DFT results

| Compound | Symmetry | System | Functional | Remark | Result | observed |
|---|---|---|---|---|---|---|
| tetragonal Ba2YFe3O8 | #123 | (100) in-plane biaxial strain of -2.25% | DFT (PBEsol) | - | density of states within about 0.4 eV of the Fermi level 0.402 states/eV per atom; spin polarisation near the Fermi level -52.98 %; largest spin moment on one atom 3.115 μB | unstrained Ba2YFe3O8 (P4/mmm): ordered moment 3.8 μB (for Fe, 10 K, neutron diffraction) |
| orthorhombic TaNb2WSe8 | #44 | - | DFT-LDA | - | density of states within about 0.4 eV of the Fermi level 0.625 states/eV per atom | - |
| cubic CaIn5O8 | #216 | P = 5 GPa | DFT (PBEsol) | - | density of states within about 0.4 eV of the Fermi level 0.083 states/eV per atom | - |
| tetragonal SnSeS | #127 | in the PbSeS lattice | HSE06 hybrid DFT | - | density of states within about 0.4 eV of the Fermi level 0.033 states/eV per atom | - |
| monoclinic Zr8Co2N | #12 | +1.2% axial strain in the [010] direction | r2SCAN meta-GGA | doubtful: the average over energy may be far from the value at the Fermi level itself, and can even change the other way | density of states within about 0.4 eV of the Fermi level 0.893 states/eV per atom | - |
| hexagonal Hf6MnAsP | #174 | (0001)-layered antiferromagnetic order | optPBE-vdW | - | density of states within about 0.4 eV of the Fermi level 0.828 states/eV per atom | - |
| triclinic C4N5O3 | #2 | P = 4.5 GPa | rVV10 | - | density of states within about 0.4 eV of the Fermi level 0.201 states/eV per atom | - |
| monoclinic Cu3AsS4 | #7 | - | WC | - | density of states within about 0.4 eV of the Fermi level 0.606 states/eV per atom | - |
| TiAlB4 | P6/mmm | +1.5% biaxial strain in the (11-20) plane | r2SCAN meta-GGA | - | density of states within about 0.4 eV of the Fermi level 0.195 states/eV per atom; energy relative to the unstrained cell 6.500 meV/atom; mean in-plane stress, positive in tension 8.068 GPa | - |
| orthorhombic AlB5N3Sb3 | #38 | - | r²SCAN+rVV10 | doubtful | density of states within about 0.4 eV of the Fermi level 0.226 states/eV per atom | - |
| orthorhombic Ti6Co5Ir | #71 | -1% axial strain in the [010] direction | DFT (PBEsol) | - | density of states within about 0.4 eV of the Fermi level 1.071 states/eV per atom; spin polarisation near the Fermi level 15.72 %; largest spin moment on one atom 0.940 μB; energy relative to the unstrained cell 0.729 meV/atom; uniaxial stress, positive in tension -1.550 GPa | - |
| monoclinic C2H3HgClN | #11 | - | TASK | - | density of states within about 0.4 eV of the Fermi level 0.066 states/eV per atom | - |